crystal; symmetry; system; method; remark; result
hydroxylated m-ZrO2(-111) with 4.5 × 10¹⁴ bridging OH/cm²; -; tricarbonyl(2,3-dimethylbutadiene)ruthenium adsorbed, slab cell with a surface area of 1.33 nm²; r²SCAN+rVV10; not checked against measurements; adsorption energy of the intact molecule, negative when bound -0.94 eV
β-Ga2O3 (C2/m) with F on 5.56% of the O sites (3.2×10²¹ cm⁻³); -; periodic array of neutral dopants, site beside 3 Ga (1 of them tetrahedral), at the undoped r2SCAN lattice, site symmetry m, no spin-orbit coupling; TASK on r²SCAN geometries; "not checked against measurements; another form is close in energy, and other methods may prefer it"; "Fermi level relative to the conduction band minimum in the rigid-band model of the undoped host with the same number of electrons 1.813 eV; rigid-band density of states at the Fermi level of the undoped host at the same electron concentration 3.6e+21 per eV per cm³"
SiH2 adsorption complex on Si0.5Ge0.5(100)-(2x1) at an hydrogen coverage of one atom per dimer atom; -; coverage 0.82 per nm², reacted: its Si on 1 Ge and 1 Si, inserted into a surface bond, and in the surface 1 Ge-Si bond opened; rev-vdW-DF2//r²SCAN+rVV10; "not checked against measurements; one random arrangement of the alloy"; reactive chemisorption energy, gas-phase reference (negative = exothermic) -2.96 eV
low-k organosilicate glass (SiCOH) with a 2:3 CH3:Si ratio (Si27C18O45H54 supercell); -; reaction Si-CH3 + HCl → Si-Cl + CH4 of one molecule with one Si-CH3 bond, lowest value found among bonds of this type; rev-vdW-DF2 on r²SCAN+rVV10 geometries; "barely checked against measurements; the glass is a bond-switching model; probably about 0.2 eV too low, to judge by coupled cluster on molecules"; barrier height ΔE‡ relative to the infinitely separated molecule and glass 1.28 eV
Al(acac) adsorbed on Al/Co-terminated CoAl(110); -; acac: acetylacetonate; optB88-vdW//rev-vdW-DF2; the same calculation in rev-vdW-DF2 missed its lab check; formation energy referenced to solid Al and gas-phase CH4, H2O and H2 1.75 eV
amorphous HfO2 with 6.7×10¹⁴ OH/cm²; -; "MoCl5 adsorbed on a full inhibitor layer of (dimethylamino)trimethylsilane (bound by SiMe3(NMe2) + H* → SiC3H9* + C2H7N; 2.5 per nm²), less one molecule per cell,, slab cell with a surface area of 1.19 nm²"; r²SCAN+rVV10; one patch of a glass that a learned potential made; "shortest distance from the molecule's Cl to the surface's Hf 2.75 angstrom; shortest distance from the molecule's Mo to the surface's O 1.78 angstrom; height of the precursor Mo atom above the topmost heavy atom of the undisturbed layer -2.8 angstrom; adsorbate net charge from Bader analysis -0.55 e"
aqueous [PbF(H2O)3]⁺; -; distorted seesaw, singlet; B3LYP-D4/C-PCM with no outer waters; -; "bond length r(O-H) at the H bearing the most positive charge 0.972 angstrom; E_ZPE 187.9 kJ mol⁻¹; coordination number of Pb 4"
wurtzite AlN with Ca on 6.25% of the cation sites and compensating vacancies on 2.08% of the N sites; -; cell and ions relaxed to zero stress, single Al45Ca3N47 SQS cell; r²SCAN+rVV10; -; "average Born effective charge of Al perpendicular to the c axis 2.52 e; mean Z*33 of Al (3 ∥ c) 2.68 e; average Born effective charge of Ca perpendicular to the c axis 2.24 e; mean Z*33 of Ca (3 ∥ c) 2.29 e; average Born effective charge of N perpendicular to the c axis -2.56 e; mean Z*33 of N (3 ∥ c) -2.71 e"
Rh; Fm-3m; in biaxial tension in (110), equal strains in the plane, free along its normal; DFT (r2SCAN); run without spin, though a magnetic state lies lower at the highest stress; "mean in-plane true stress σ∥ (biaxial ε = 0.8%) 4.50 GPa; mean in-plane true stress σ∥ (biaxial ε = 2%) 10.7 GPa; mean in-plane true stress σ∥ (biaxial ε = 4%) 19.3 GPa; mean in-plane true stress σ∥ (biaxial ε = 6%) 26.0 GPa; mean in-plane true stress σ∥ (biaxial ε = 8%) 31.0 GPa"
Si(100)-2×1 with both atoms of every dimer capped by a single H; -; "reaction Si-H* + Si2Cl6 → Si-Si(SiCl3)Cl2* + HCl (ligand exchange on a hydrogen-ended surface; SiCl3 = trichlorosilyl), lateral cell area of 1.18 nm²"; r²SCAN+rVV10; not checked against measurements; "Ea from the adsorbed state 1.88 eV; transition-state energy relative to the separated reactants 1.42 eV; energy barrier of the reverse surface reaction, from adsorbed products 1.03 eV; overall energy barrier including desorption (largest rise from any state to a later one) 1.88 eV"
surface step CH3C(CH2)OH* + O* → CH3C(CH)OH* + OH* on the (0001) face of ruthenium; -; -; r²SCAN+rVV10//rev-vdW-DF2; not checked against measurements; energy change of the surface reaction, each species adsorbed on its own 0.35 eV
[SbF3(OH)]⁻ + H2O = [SbF3(OH)2]²⁻ + H⁺ (aqueous); -; -; ωB97M-V/SMD//B3LYP-D4 with 12 explicit outer waters plus a DLPNO-CCSD(T) correction found without them; "the same calculation in ωB97M-V/SMD missed its lab check; the method's mean absolute error on like measurements is 1.9 log units"; acid dissociation exponent at 25 °C 10.7
HfO2 film on the Si(001) substrate; -; "Si atom (bonded to 3 Si at 2.32 to 2.35 Å and 1 Sb at 2.60 Å; bonded to the added Sb; 1.9 Å into the Si from the interface) at a Si dangling bond (backed by three Si) with Sb in place of the Si (charge 0; 0.3 Å into the Si from the interface) in a stack"; HSE06 ΔSCF; "atoms' shifts narrowly missed their lab check; one small model of the interface; the frozen core made Si's shifts 12% too large in test molecules"; XPS binding-energy shift of Si 2p from the same atom's defect-free value 0.26 eV
amorphous Ga-Zn oxide (Ga:Zn = 2:1); -; "Zn atom (neighbours O at 1.98, 1.99, 2.12, 2.12 and 2.27 Å; nearest metal Zn at 2.85 Å; 2.8 Å from the defect) at interstitial H (charge 0; as H on metal; nearest metals Zn at 1.7 Å, Ga at 1.9 Å, Ga at 2.6 Å, Zn at 2.8 Å and Ga at 3.4 Å)"; HSE06 on r²SCAN geometries; "a learned potential made the glass; the structure isn't a minimum in HSE06; the isotropic part lacks core polarization; this form is never the stable one in HSE06"; "A_iso(⁶⁷Zn) -5.4 MHz; principal ⁶⁷Zn HFCC (smallest in magnitude) -5.2 MHz; principal ⁶⁷Zn hyperfine coupling constant of intermediate magnitude -5.4 MHz; principal value of A(⁶⁷Zn) with the largest magnitude -5.5 MHz"
amorphous indium gallium zinc oxide with an atomic ratio of In:Ga:Zn = 1:3:6; -; "In atom (neighbours O at 2.06, 2.14, 2.16, 2.18 and 2.25 Å; nearest metal Zn at 3.04 Å; 5.19 Å from the defect) at an O vacancy holding one H (charge 0; as H on metal; the missing O was bonded to 1 Ga and 3 Zn; nearest metals Zn at 1.6 Å, Zn at 1.7 Å, Zn at 1.8 Å, Zn at 3.5 Å and Zn at 3.5 Å)"; HSE06 on r²SCAN geometries; "not checked against measurements; a learned potential made the glass; this method's Ga and In couplings were 30 to 70% too small in two measured radicals; the isotropic part lacks core polarization; this form is never the stable one in HSE06"; "isotropic hyperfine constant A_iso of ¹¹⁵In 36.8 MHz; smallest-magnitude principal value of the ¹¹⁵In hyperfine tensor 34.8 MHz; ¹¹⁵In hyperfine interaction along the principal axis of second-strongest coupling 35.2 MHz; principal hyperfine parameter Aii of ¹¹⁵In (largest in magnitude) 40.5 MHz"
reaction ReO(NH2)(g) → Re(NH2)(g) + O(g); -; -; PBE0-D3(BJ)//ωB97X-D3(BJ); not checked against measurements; energy required to break the bond at T = 0 K 6.73 eV
reduced-density amorphous InGaZnO4 (ρ = 5.53 g cm⁻³); -; "In atom (neighbours O at 2.10, 2.11, 2.14 and 2.15 Å; H at 1.86 Å; nearest metal Zn at 3.03 Å; 1.86 Å from the defect) at interstitial H (charge -1; as H on metal; nearest metals In at 1.9 Å, In at 2.3 Å, Ga at 3.2 Å, In at 3.2 Å and In at 3.3 Å)"; DFT (r2SCAN); "not checked against measurements; a learned potential made the glass; usually not the lowest form at this charge; without the cell's charged background, about 0.2 eV higher per unit of positive charge; with the core hole its sign may differ"; "In 1s binding energy shift in the initial-state approximation, relative to the In mean in the pristine film -0.54 eV; change in the atom's initial-state In 1s binding energy on introducing the defect -0.27 eV"
Mo3Si; #223; off-center H_Mo; RPBE + defect scattering theory; not checked against measurements; residual resistivity increase per at.% of defects, dilute limit 19.9 μΩ cm per at.%
the gas-phase ion-pair formation e⁻ + WHF → WF⁺ + H⁻ + e⁻; -; -; ωB97M-V//ωB97X-D3(BJ); not checked against measurements; thermochemical threshold Eth(0 K) 10.33 eV
the intermediate in the aqueous oxidation of the Si-Si bond of SiH2(OH)-SiH2PH2 (a cluster model of phosphorus-doped silicon) by peracetic acid; -; "3 further explicit waters, etchant at 1 mol/L, multistep oxidation; at this point: adduct"; ωB97M-V/SMD//B3LYP-D4; -; "Si-Si Wiberg bond order (bond to the leaving group) 0.86; q_IAO(central Si) 0.93 e; net atomic charge of the leaving Si from IAO population analysis 0.30 e"
atomic oxygen incorporated interstitially just below the (111)-oriented Cu surface; -; 2.0 O/nm², most stable site at depth ≤ 2.15 Å; rev-vdW-DF2; -; "O z-coordinate relative to the top atoms of the clean slab (positive towards vacuum) -0.70 angstrom; shortest O–Cu distance 1.91 angstrom; Bader charge of the oxygen atom -1.07 e"
ZrCl; #166; r2SCAN-relaxed structure; DFT (PBEsol); "without dispersion, so weakly bound layers or chains may lie too far apart; the lattice has imaginary phonons at 295 K in one or more functionals"; average Fermi velocity 2.25 ×10⁵ m/s
reaction Rh(C2H4)2(Cp)* + H* → Rh(C2H4)2* + CpH* on Al/Rh-terminated RhAl(110); -; -; RPBE//rev-vdW-DF2; this method puts whole depositions too far uphill; energy change of the surface reaction, each species adsorbed on its own -0.85 eV
MoO2Cl2 adsorbed on bare W(110); -; coverage 0.88 per nm², reacted: split into MoO2Cl (on W) and Cl (on W), 1 Mo-Cl bond opened; r²SCAN+rVV10; "this method missed its lab check; other products may be lower"; reactive chemisorption energy, gas-phase reference (negative = exothermic) -5.47 eV